Calculated properties

r2SCAN+rVV10 gives a neutral Ga atom on Ge's site in unpassivated, adsorbate-free Ge(001) surface, 2×1 (in-plane supercell area 1.28 nm²) (remark: this method missed its lab check) a layer-9-to-layer-2 segregation energy, negative values favour segregation of 0.05 eV.

r2SCAN+rVV10 gives monoclinic P21/c Hf₀.₇₅Zr₀.₂₅O₂ doped with 6.25% Ge on the cation sites (stress-free, Hf₂₃Zr₇Ge₂O₆₄ SQS supercell, one configuration) (remark: not checked against measurements) a minimum pseudocubic lattice parameter of 5.095 Å, an intermediate edge length of the pseudocubic cell of 5.126 Å and a longest pseudocubic lattice constant of 5.317 Å.

HSE06 on r2SCAN geometries gives a Ga atom (bonded to 5 O; 3.42 Å from the defect) at an O vacancy holding two H (charge 0; as two H on metals; the missing O was bonded to 4 Zn; nearest metals Zn at 1.8 Å, Zn at 2.1 Å, Zn at 2.4 Å, Zn at 2.8 Å and Ga at 3.4 Å) in amorphous In-Ga-Zn oxide (In:Ga:Zn = 1:3:6) (remark: such values missed their lab check; a learned potential made the glass) a ⁷¹Ga C_Q of -8.3 MHz.

HSE06 ΔSCF on r2SCAN geometries predicts that substitutional gallium on the magnesium site neighboring substitutional boron on the magnesium site (Ga_Mg–B_Mg) in B1 magnesia (charge +2, atom: B with 3 O at 1.41 Å and 3 Mg at 2.44 Å, part of the defect) (remark: such values missed their lab check, which had only other elements) has a B 1s binding energy minus that of boron substituting for magnesium in charge state +1 of 0.26 eV.

r2SCAN meta-GGA predicts that an excess Ta atom in non-crystalline Si₃N₄ (q = +3, ensemble mean over amorphous models, lowest-energy site in each) (remark: this method missed its lab check; a learned potential made the glass; the guest binds to a flaw of the glass in some cells) has a distance from Ta to its nearest neighbor of 1.95 Å.

RPBE//r2SCAN+rVV10 gives the reaction C(CH3)3* → H* + CH2C(CH3)2(g) (β-hydride elimination; the group's β H atom goes to the As atom that bore the alkyl) at the two atoms of one dimer (As-C(CH3)3 and bare As) on otherwise clean (001) surface of GaAs in the β2(2×4) structure (at a top dimer, A_cell = 2.55 nm²) (remark: not checked against measurements; other bonds change too; the surface rearranged as it relaxed) a ΔE to the non-interacting products (reaction energy) of 0.64 eV, a reaction energy ΔE before by-product desorption, products adsorbed of 0.82 eV and an energy required to desorb the gaseous product of -0.18 eV.

RPBE//rev-vdW-DF2 predicts that AlI₃* → AlI₂* + I* on Al₃Ti(110), Al-terminated, 8.6 CH₃ nm⁻² precoverage (slab cell with a surface area of 1.4 nm²) (remark: the layer has a lower arrangement that the search missed; the layer is metastable; only an estimate, as no saddle converged) has an apparent activation barrier, referenced to the gas-phase reactant of 4.33 eV.

r2SCAN+rVV10 gives Re4 on S-deficient monolayer MoS₂ (freestanding, one S vacancy per 16 top S sites) (lowest-energy structure found, unreacted with the surface) (remark: this method missed its lab check; rests on an intact structure that is metastable against reacting with the surface) an E_form per atom (vs. bulk metal) of 2.77 eV and a binding energy per atom relative to free atoms (positive = bound) of 5.19 eV.

harmonic transition-state theory on rev-vdW-DF2 predicts that the reaction Al(C2H5)3* → Al(C2H5)2* + C2H5* on Al-terminated θ-CuAl2(001) precovered with 6.2 I per nm² (1.46 nm² cell) (remark: this method missed its lab check on clean surfaces' barriers; may be too fast, as any rise to the separated fragments isn't counted) has a log10(k_1/s⁻¹), forward step, T = 200 °C of -2.2, a log10(k_1/s⁻¹), forward step, T = 300 °C of 0.0, a log10(k_1/s⁻¹), forward step, T = 400 °C of 1.6 and a log10 γ (reaction probability per gas-phase collision with the surface, no blocking by the layer, 300 °C) of -12.5.

r2SCAN meta-GGA predicts that an O atom (bonded to 2 In and 2 Ga; to 2 In and 1 Ga without the defect; 3.44 Å from the defect) at interstitial H (charge +1; as a hydroxyl; nearest metals Zn at 2.3 Å, In at 2.6 Å, In at 2.6 Å, In at 2.6 Å and In at 3.0 Å) in amorphous In-Ga-Zn oxide (In:Ga:Zn = 3:1:1) (remark: such values missed their lab check; a learned potential made the glass; the structure isn't a minimum in HSE06; includes a lasting rearrangement of the glass) has a nuclear quadrupole coupling constant C_Q of ¹⁷O of -3.84 MHz and a quadrupolar asymmetry parameter η_Q of 0.77.

r2SCAN meta-GGA gives a Zn atom (bonded to 4 O and 1 H; to 4 O without the defect; 1.74 Å from the defect) at an O vacancy holding one H (charge -1; as H on metal; the missing O was bonded to 1 In and 2 Zn; nearest metals Zn at 1.7 Å, Zn at 1.9 Å, In at 2.1 Å, Zn at 3.3 Å and Zn at 3.5 Å) in amorphous In-Zn oxide (In:Zn = 1:1) (remark: not checked against measurements; a learned potential made the glass; it may ionize in a larger cell; metals trap two of the electrons, and in HSE06 such forms are almost never as stable as charge +1; without the cell's charged background, about 0.2 eV higher per unit of positive charge; with the core hole its sign may differ) a Zn 1s binding energy shift without final-state effects, relative to the Zn average in the defect-free film of 0.58 eV and an initial-state zinc 1s core-electron binding energy minus that of the same atom without the defect of 0.48 eV.

rev-vdW-DF2 gives N(CH₃)₂* → CH₃NCH₂* + H* on the Si-terminated MnP-type RhSi(011) surface (b < a < c setting) with 12.6 Si nm⁻² preadsorbed (slab cell with a surface area of 1.58 nm²) (remark: not checked against measurements; the surface itself rearranges; the search may have missed a lower arrangement of the layer) a reaction energy with each species adsorbed separately of -0.30 eV.

HSE06 on r2SCAN geometries gives an O atom (bonded to 3 In; 3.56 Å from the defect) at an O vacancy holding one H (charge -1; as H on metal; the missing O was bonded to 3 In and 1 Ga; nearest metals In at 1.8 Å, Ga at 1.9 Å, In at 2.4 Å, In at 2.8 Å and In at 3.4 Å) in In-Ga-Zn oxide (amorphous, 10:1:1 metal atomic ratio) (remark: such values missed their lab check; a learned potential made the glass; it may ionize in a larger cell; metals trap two of the electrons, and in HSE06 such forms are almost never as stable as charge +1) a nuclear quadrupole coupling constant C_Q of ¹⁷O of 5.77 MHz.

rev-vdW-DF2 predicts that ClF₃(ads) on clean Ni(111) (coverage 1.20 per nm², reacted: split into Cl (on Ni) and 3 × F (on Ni), 3 Cl-F bonds opened) has a d_min(Cl_ads-Ni_surf) of 2.27 Å.

rev-vdW-DF2//r2SCAN+rVV10 predicts that the removal of one surface atom as NH3(g) on ZrN (100) surface, bare before adsorption, with 19.1 × 10¹⁴ H atoms/cm² adsorbed (0.84 nm² slab cell) (remark: not checked against measurements; a rebuilt layer, which a real surface needn't reach; an upper bound) has a removal energy at the easiest site found, with any ligands taken from the surface of 1.47 eV.

PBEsol on r2SCAN geometries predicts that Rh migration by the vacancy mechanism in TaSi2 [P6222] (on Ta's site, paired with a vacancy of Ta, rich limits set by the pure elements or spontaneous vacancies, ignoring other compounds) (remark: the same calculation in r2SCAN missed its lab check; an upper bound; a lower path may be missing; diffusion in real samples may be far faster) has an activation energy of diffusion with equilibrium vacancies, Ta-rich of 8.56 eV and an activation energy of diffusion with equilibrium vacancies, Si-rich of 6.81 eV.